Calculations on osmium on the gallium site (Os_Ga) in wurtzite GaN (charge +3, spin 1, about C3v symmetry, nucleus: Ga with 4 N at 1.91 to 2.07 Å, 3.27 Å from the atom with the most spin, mean of 6 alike) with r2SCAN on HSE06 geometries yield a CQ(⁶⁹Ga) of 41.2 MHz and an integrated spin magnetization in the atom's Voronoi volume of 0.014 electrons.

With r2SCAN on HSE06 geometries, we obtain for platinum on the gallium site (Pt_Ga) in monoclinic Ga2O3 (charge 0, spin 1/2, on the Ga site with 6 O at a mean 2.00 Å, about C1 symmetry, nucleus: Ga with 6 O at 1.89 to 2.11 Å, 3.1 Å from the atom with the most spin) a CQ(⁶⁹Ga) of -10.8 MHz and an integrated spin magnetization in the atom's Voronoi volume of 0.000 electrons.